crystal	space group	system	method	result
ordered Sn0.25Si0.75O2	P-4, No. 81	-	MACE-MPA-0 (machine-learned potential)	lowest optical phonon frequency at Γ (imaginary shown as negative) 17.02 cm-1
Zn3CdF8	Pm-3m	-	PET-MAD-S 1.6 (machine-learned potential)	lowest optical phonon frequency at Γ (imaginary shown as negative) -204.3 cm-1
2H-tungsten(IV) selenide	-	-2.4% uniaxial deformation along [0001]	GFN1-xTB (tight binding)	lowest optical phonon frequency at Γ (imaginary shown as negative) 28.15 cm-1
Sr2ZrSnO6	I4/m	+0.8% uniaxial strain along [001]	PBEsol	lowest optical phonon frequency at Γ (imaginary shown as negative) -71.05 cm-1; one-third of the trace of the high-frequency dielectric tensor 4.377; mean long-wavelength refractive index 2.092; birefringence Δn (ne − no) 0.033